First-principles data

Formula; Case; Theory; Remark; Hf 4f7/2 core-level shift with respect to the substrate line [eV]; ΔBE_initial(Hf 4f7/2) vs. substrate peak [eV]; Hf 4f7/2 final-state shift vs. the substrate line [eV]
OH-terminated m-HfO₂(1̄11) (terminal OH: 2.3 nm⁻², bridging OH: 2.3 nm⁻²); "surface Hf atom (bonded to 6 O, and to O of the adsorbate; 1.6 Å below the adsorbate-free surface's top heavy atom) beside the adsorbed product of the step Ru(dmbd)(CO)3 → Ru(dmbd)(CO)2* + CO (dmbd = 2,3-dimethylbutadiene), θ = 0.76 nm⁻²"; r2SCAN ΔSCF on r2SCAN+rVV10 geometries; "its lab check passed, but had no case like this; the product may have lower forms; less sure for a transition metal in a compound"; 0.30; 0.26; 0.04